Simulation summary

Compound & Symmetry & Case & Functional & Remark & Result \\
\hline
ordered WVS2.5Te1.5 & Cm & +1.2% isotropic strain within the (100) plane & r2SCAN+D3(BJ) & - & volume 21 Å³ per atom \\
Hf1 Mo1 S4 & - & nanosheet & PET-OMAD-S (machine-learned potential) & - & formation energy -1.1 eV per atom \\
infinite-layer CaFeO$_{2}$ & P4/mmm & - & WC & - & bulk modulus 123 GPa \\
Ni2AuAg & C2/m & spins alternating (010) planes & DFT (PBE) & - & density of states within about 0.4 eV of the Fermi level 1.175 states/eV per atom; largest spin moment on one atom 0.000 μB; energy relative to the ferromagnetic start 8.61 meV per Ni atom \\
C3 Ge2 Si5 & I-4m2 & under biaxial strain of +1.5% in the (001) plane & DFT (PBEsol) & - & volume 14 Å³ per atom \\
Fe12 P7 Y2 & P-3 & - & DFT (PBE) & - & volume 12 Å³ per atom \\
Al3 B1 N4 & P3m1 & - & DFT-LDA & doubtful: it includes the strain energy of another functional's geometry & formation energy -1.7 eV per atom \\
C1 Cr1 N1 Ti1 & R3m & keeping the VTiCN lattice & DFT (PBE) & - & density of states within about 0.2 eV of the Fermi level 0.716 states/eV per atom; mean Fermi velocity 2.373 10⁵ m/s; spin polarisation near the Fermi level 45.79 %; largest spin moment on one atom 1.670 μB \\
Br4 Co1 Ni1 & - & nanosheet & DFT (PBE) & - & largest spin moment on one atom 2.407 μB \\
Al3 Ga1 In2 P6 & P3m1 & - & DFT-LDA & - & hole mass (harmonic mean over directions) 0.294 m_e \\
Hg1 Mn1 S1 Se1 & P3m1 & - & RPBE & - & net magnetic moment 1.2 μB per atom \\
C1 Si1 Ta2 & Pmm2 & keeping the Hf$_{2}$CSi lattice & DFT (PBE) & - & density of states within about 0.2 eV of the Fermi level 0.626 states/eV per atom; mean Fermi velocity 2.741 10⁵ m/s \\
ordered In$_{0.75}$Ga$_{0.25}$Se$_{0.75}$S$_{0.25}$ & P3m1 & under biaxial strain of -1.2% in the (0001) plane & PET-OMAD-S+D3(BJ) (machine-learned potential) & - & volume 25 Å³ per atom \\
SnGeTe4 & Cmc21 & +0.75% biaxial strain in the (010) plane & rev-vdW-DF2 & - & calculated band gap 0.0 eV \\
ordered MgS$_{0.5}$Se$_{0.5}$ & P-4m2 & +1.6% uniaxial deformation along [001] & DFT (PBEsol) & without LO-TO splitting & highest zone-center phonon frequency 330 cm⁻¹ \\
Mo1 Nb1 S3 Se1 & - & nanosheet, -0.75% uniaxial strain along the shortest lattice vector & DFT (PBE) & doubtful & work function 6.0 eV \\